Computed values

When the O atom (of those within 4 Å) whose 1s level changes most at interstitial H (charge -1) in amorphous In-Ga-Zn-O (In:Ga:Zn = 10:1:1) is calculated with HSE06 on r²SCAN geometries (remark: such values missed their lab check; a learned potential made the glass; some sites aren't minima in HSE06; some sites include a lasting rearrangement of the glass; most sites probably have a lower form), the ⟨abs(C_Q)⟩ of ¹⁷O over 4 sites bonded to 4 In is 2.01 MHz.
When the O atom (of those within 4 Å) whose 1s level changes most at an O vacancy holding one H (charge -1; with two electrons trapped on metals) in amorphous InZnO_x (In/Zn = 1/2) is calculated with DFT-r2SCAN (remark: such values missed their lab check; a learned potential made the glass; most sites may ionize in a larger cell; some sites include a lasting rearrangement of the glass; most sites are probably less stable than at charge +1), the mean abs(C_Q) of ¹⁷O over 24 sites is 3.04 MHz, the smallest absolute ¹⁷O quadrupole coupling constant C_Q among 24 sites is 1.39 MHz, the maximum magnitude of the ¹⁷O quadrupolar coupling constant C_Q over 24 sites is 5.37 MHz, the 1σ dispersion in the magnitude of C_Q (e²qQ/h) for ¹⁷O over 24 sites is 1.18 MHz, the average absolute ¹⁷O quadrupole coupling constant C_Q for the 3 sites where O is bonded to 2 In and 1 Zn is 4.76 MHz and the average absolute ¹⁷O quadrupole coupling constant C_Q for the 7 sites where O is bonded to 2 In and 2 Zn is 2.52 MHz.